trigonal Hf4S10Zr in P-3m1, neutral S vacancy defect (site 2 of 5), 60-atom supercell, referenced to the pure elements
functional: DFT (LDA)
remark: doubtful: it includes the strain energy of another functional's geometry
formation energy: 4.32 eV

SnGe3 in R3m
functional: DFT-HSE06
density of states within about 0.4 eV of the Fermi level: 0.043 states/eV per atom

BaAg2BiAs in P4/nmm, (100) surface, 7.0 Å film
functional: DFT-r2SCAN
work function: 4.17 eV

cubic perovskite strontium metasilicate, Ge dopant on a Si site, 1 of 8 replaced
functional: DFT-r2SCAN
lattice constant a: 3.676 Å
mean distance from the doped site to its 6 nearest neighbours: 1.896 Å
change in volume per atom: 1.501 %

CrTi3C2N2 in P4mm, neutral C vacancy (next to 1 Cr and 5 Ti), 32-atom cell, from the pure elements
functional: DFT-r2SCAN
formation energy: 1.33 eV

rhombohedral Ag3Cu4 in R3, neutral Ag vacancy defect, calculated in a cell of 28 atoms
functional: HISS
density of states within about 0.4 eV of the Fermi level: 0.224 states/eV per atom

trigonal NTiV in P3m1, neutral N vacancy defect, calculated in a cell of 27 atoms
functional: DFT-PBEsol
density of states within about 0.4 eV of the Fermi level: 0.669 states/eV per atom

triclinic S8Se2Ta2W3 in P1, vanadium dopant on a Ta site (site 2 of 2), 1 of 4 replaced
functional: rVV10
density of states within about 0.4 eV of the Fermi level: 0.307 states/eV per atom

MoMn2Al, (110) film, about 8 Å thick, with In for the outermost Al
functional: DFT-PBEsol
density of states within about 0.2 eV of the Fermi level: 0.805 states/eV per atom
spin polarisation near the Fermi level: -34.03 %
largest spin moment on one atom: 1.907 μB

trigonal BCMg4 in P3m1
functional: rSCAN
remark: doubtful: it includes the strain energy of another functional's geometry
energy of mixing from Mg2B and Mg2C in the P-3m1 structure: -171.7 meV/atom

orthorhombic SeSr4Te3 in Cmmm
functional: DFT-r2SCAN
density: 4.676 g/cm³
mean distance to the nearest neighbour: 3.269 Å
lattice constant a: 9.350 Å
lattice constant b: 13.21 Å
lattice constant c: 4.669 Å
mean distance from Sr to its 6 nearest neighbours: 3.304 Å

tetragonal Ni5V4 in I4/mmm
functional: PET-OMat-S (machine-learned potential)
formation energy: -0.15 eV per atom